Computed values

formula & symmetry & theory & remark & net moment [μB per atom] \\
\hline
KMgAl3TiSi2O12 & C2 & DFT (r2SCAN) & - & 0.00 \\
Ti5Te4 & I4/m & DFT (r2SCAN) & - & 0.00 \\
BaNb2O3(PO4)2 & R-3m & DFT (r2SCAN) & - & 0.00 \\
ordered In0.5Al0.5Se & C2/c & DFT (r2SCAN) & - & 0.00 \\
ordered AlSb0.5As0.5 & P3m1 & r2SCAN+rVV10 & - & 0.00 \\
Ca2NH & Pnma & revTPSS & - & 0.00 \\
HgPt17S36 & P-3m1 & HSE06+D3 & the magnetic order is undecided & 0.03 \\
ScPt4In & Amm2 & DFT (r2SCAN) & - & 0.00 \\
K3Ta8Te4Se6S6 & P-6m2 & DFT (r2SCAN) & the magnetic order is undecided & 0.00 \\
Sr2GaSbO6 & I4/m & DFT (r2SCAN) & - & 0.00 \\
ZrGa2Si & Cmcm & DFT (r2SCAN) & - & 0.00 \\
CrZr31O15N33 & P1 & DFT (r2SCAN) & the magnetic order is undecided & 0.01 \\